Simulation summary

According to r2SCAN+rVV10, ordered MoTe$_{0.5}$Se$_{1.5}$ (No. 156) has a mass-specific isochoric heat capacity at 298 K of 0.248 J/g·K.
At the HSE06 + SOC level, hole carriers in bulk Janus 3R-molybdenum sulfoselenide shows a Seebeck coefficient α for a doping density of 1e+18/cm³ at 600 K of 549 μV/K, a Seebeck coefficient α for a doping density of 1e+19/cm³ at 600 K of 352 μV/K, a Seebeck coefficient α for a doping density of 1e+20/cm³ at 600 K of 168 μV/K and a Seebeck coefficient α for a doping density of 1e+21/cm³ at 600 K of 58 μV/K.
According to r2SCAN + SOC, holes in Sr2BiInO6 (P21/c) has a Seebeck coefficient α for a doping density of 1e+18/cm³ at 600 K of 799 μV/K, a Seebeck coefficient α for a doping density of 1e+19/cm³ at 600 K of 600 μV/K, a Seebeck coefficient α for a doping density of 1e+20/cm³ at 600 K of 403 μV/K and a Seebeck coefficient α for a doping density of 1e+21/cm³ at 600 K of 213 μV/K.
According to r2SCAN+rVV10 and r2SCAN, AgAlP$_2$Se$_6$ (No. 5) has a centre wavenumber of the strongest Raman band of 210 cm^-1, a Raman peak area percent (strongest line) of 59, a scattering efficiency per unit path length and solid angle of the strongest Raman peak of 15000 ×10⁻⁹ per cm per sr, a Raman scattering efficiency dS/dΩ summed over all modes of 25000 ×10⁻⁹ per cm per sr and an average electronic contribution to the dielectric constant of 7.71.
At the HSE06 + SOC level, hole carriers in CaTi$_4$O$_9$ (No. 85) shows a Seebeck coefficient α for a doping density of 1e+18/cm³ at 300 K of 764 μV/K, a Seebeck coefficient α for a doping density of 1e+19/cm³ at 300 K of 566 μV/K, a Seebeck coefficient α for a doping density of 1e+20/cm³ at 300 K of 368 μV/K and a Seebeck coefficient α for a doping density of 1e+21/cm³ at 300 K of 175 μV/K.
At the r2SCAN+rVV10 level, RbBaPS$_4$ (No. 62) (T = 300 K) shows a phonon frequency below which 50% of the heat is carried for a grain size of 100 nm of 31 cm^-1 and a phonon frequency below which 90% of the heat is carried for a grain size of 100 nm of 220 cm^-1.
At the DFT (r2SCAN) level, Al17O21N3 (P1) (remark: signs depend on the cell's orientation) shows a 33 component of the linear electro-optic tensor r of 0.02 pm/V, a 51 component of the linear electro-optic tensor r of -0.02 pm/V, a 61 component of the linear electro-optic tensor r of 0.02 pm/V, a 42 component of the linear electro-optic tensor r of -0.02 pm/V, a 23 component of the linear electro-optic tensor r of 0.02 pm/V and a 13 component of the linear electro-optic tensor r of -0.01 pm/V.
At the DFT (r2SCAN) level, Ca$_3$(AsO$_4$)$_2$ (calcium orthoarsenate) (No. 166) shows a Δa/a (%) per 1% ΔV/V of 0.42 and a linear strain along c (%) per 1% increase in volume of 0.17.
According to DFT (r2SCAN), RbBe2P3O10 (C2/c) has a Rb root mean square displacement (1D RMSD) at 298 K of 0.153 angstrom, a Be root mean square displacement (1D RMSD) at 298 K of 0.094 angstrom, a P root mean square displacement (1D RMSD) at 298 K of 0.085 angstrom and an O root mean square displacement (1D RMSD) at 298 K of 0.106 angstrom.
At the hybrid DFT (HSE06) level, LaCrWO6 (P-31c) shows a high-frequency dielectric constant of 4.33, a refractive index of 2.08, a birefringence magnitude of 0.170, a reflectance in the transparent region below the gap of 0.123 and an α$_e$ of 15.0 Å³ per formula unit.
At the r2SCAN+U level, Cu$_2$ScCrO$_4$ (No. 164) (T = 300 K) shows a force from third-order IFCs as % of that from second-order IFCs at classical thermal displacements of 17, a % of heat-carrying phonon scattering from 4ph processes of 13 and a tunnelling contribution as a percentage of thermal conductivity of 1.
At the HSE06 + SOC level, hole carriers in Ca$_2$TiSiO$_6$ (No. 225) shows a maximum power factor per unit relaxation time (PF/τ) at 300 K of 29 ×10¹⁰ W/(m K² s), a maximum power factor per unit relaxation time (PF/τ) at 600 K of 68 ×10¹⁰ W/(m K² s) and a maximum power factor per unit relaxation time (PF/τ) at 900 K of 96 ×10¹⁰ W/(m K² s).
According to r2SCAN + SOC, hole carriers in Ag$_2$SiSe$_3$ (No. 9) has a maximum power factor per unit relaxation time (PF/τ) at 300 K of 15 ×10¹⁰ W/(m K² s), a maximum power factor per unit relaxation time (PF/τ) at 600 K of 20 ×10¹⁰ W/(m K² s) and a maximum power factor per unit relaxation time (PF/τ) at 900 K of 21 ×10¹⁰ W/(m K² s).
According to DFT (r2SCAN), olivine Mn$_2$GeS$_4$ has a vibrational free energy F$_{vib}$ at T = 50 K of 38 meV atom⁻¹, a vibrational free energy F$_{vib}$ at T = 100 K of 35 meV atom⁻¹, a vibrational free energy F$_{vib}$ at T = 200 K of 19 meV atom⁻¹, a vibrational free energy F$_{vib}$ at T = 298 K of -7 meV atom⁻¹, a vibrational free energy F$_{vib}$ at T = 600 K of -129 meV atom⁻¹ and a vibrational free energy F$_{vib}$ at T = 1000 K of -350 meV atom⁻¹.
At the r2SCAN and PBEsol+U level, La$_3$AlCrS$_7$ (No. 4) shows an elastic modulus c$_{11}$ of 107 GPa, an elastic modulus c$_{12}$ of 46.1 GPa, an elastic modulus c$_{13}$ of 39.9 GPa, an elastic modulus c$_{22}$ of 74.9 GPa, an elastic modulus c$_{23}$ of 50.0 GPa and an elastic modulus c$_{33}$ of 109 GPa.
At the HSE06 + SOC level, electrons in Lu3ScO6 (R-3) shows a maximum power factor per unit relaxation time (PF/τ) at 300 K of 2.7 ×10¹⁰ W/(m K² s), a maximum power factor per unit relaxation time (PF/τ) at 600 K of 7.5 ×10¹⁰ W/(m K² s) and a maximum power factor per unit relaxation time (PF/τ) at 900 K of 13 ×10¹⁰ W/(m K² s).